Simulation summary

At the r2SCAN+D3(BJ)-ATM level, RbCaCO3F (space group P-6m2) (remark: doubtful) shows a harmonic average of the effective mass of holes over crystal directions of 1.590 mₑ.
According to r2SCAN+D3(BJ), a two-dimensional crystal of matlockite-type BiOCl (2 monolayers) has a harmonic average of the effective mass of holes over crystal directions of 0.728 mₑ.
According to DFT (LDA), SiGe3S4Se4 (space group P1) (remark: doubtful) has a harmonic average of the effective mass of holes over crystal directions of 1.783 mₑ.
According to DFT-PBEsol, PtSiS (space group Pca21) has a harmonic average of the effective mass of holes over crystal directions of 0.389 mₑ, an isotropic shear modulus μ (Hill approximation) of 89.20 GPa, a Hill-averaged Young's modulus of 226.9 GPa, a Poisson's ratio ν_H in the Hill approximation of 0.272 and an aggregate compressional wave velocity V_P of 5.676 km/s.
According to DFT-r2SCAN, CsVN2 (space group Fd-3m) (remark: doubtful) has a harmonic average of the effective mass of holes over crystal directions of 0.288 mₑ.
According to GLLB-SC, PbCl3 (space group Fm-3m) has a harmonic average of the effective mass of holes over crystal directions of 0.625 mₑ.
According to TASK, Ba2CN2Br2 (space group C2/m) (remark: doubtful) has a harmonic average of the effective mass of holes over crystal directions of 3.332 mₑ.
According to DFT-PBEsol, RaBr4 (space group P-1) has a harmonic average of the effective mass of holes over crystal directions of 1.468 mₑ.
At the DFT-r2SCAN level, La2WN4 (space group Fddd) shows a harmonic average of the effective mass of holes over crystal directions of 1.335 mₑ.
According to DFT-PBEsol, MgCd2ZnTe4 (space group Cm) has a harmonic average of the effective mass of holes over crystal directions of 0.230 mₑ.
At the DFT-r2SCAN level, Ba2Bi2S5 (space group C2/m) shows a harmonic average of the effective mass of holes over crystal directions of 0.370 mₑ.
According to DFT-r2SCAN, Mg6CrWN8 (space group Cm) has a harmonic average of the effective mass of holes over crystal directions of 1.155 mₑ and a ΔH_mix relative to Mg3CrN4 (C2/m) and Mg3WN4 (C2/m) of 9.964 meV per atom.
At the DFT-PBEsol level, InSb3Se6 (space group P21/m) (remark: doubtful) shows a harmonic average of the effective mass of holes over crystal directions of 0.641 mₑ.
According to DFT-PBEsol, SrSc2SnO6 (space group R3) has a harmonic average of the effective mass of holes over crystal directions of 2.043 mₑ.
According to DFT (LDA), a sheet of ScBiSb2Se6 (space group Cm) (1 layer) has a harmonic average of the effective mass of holes over crystal directions of 0.775 mₑ.
At the PBEsol+D3(BJ) level, CdHgZn2Te3Se (space group Pm) shows a harmonic average of the effective mass of holes over crystal directions of 0.107 mₑ.